Simulation summary

Within r2SCAN+rVV10, the reaction [C6H5S]* + MoO2Cl2 → Cl* + [C6H5S]MoO2Cl at a full inhibitor layer of benzenethiol (bound by PhSH + NH2* → C6H5S* + NH3; 3.4 per nm²), less one molecule per cell, on a-Si₃N₄ with 4.3 NH₂/nm² and 4.3 NH/nm² (simulation cell cross-section 1.16 nm²) (remark: one patch of a glass that a learned potential made; the slab has a lower form) is found to have a d(Mo–S) of the reacting pair at the TS of 2.57 Å, a d(Cl–Si) of the reacting pair at the TS of 2.81 Å, a d(Mo–Cl) of the reacting pair at the TS of 2.72 Å and a d(S–Si) of the reacting pair at the TS of 2.76 Å. Within ωB97X-D3(BJ), gaseous MoH2Cl2⁺ (quartet, rearranged, cation of: dichlorodihydridomolybdenum) (remark: a ground state's spin is unsure) is found to have a Hirshfeld charge on Mo of 0.85 e, a lowest net atomic charge on H from Hirshfeld population analysis of 0.10 e, a maximum H partial atomic charge (Hirshfeld) of 0.11 e, a Hirshfeld charge on each Cl atom of -0.03 e, an unpaired spin population on molybdenum from Hirshfeld analysis of 2.58 and a lowest Hirshfeld spin population on a single H atom of 0.04.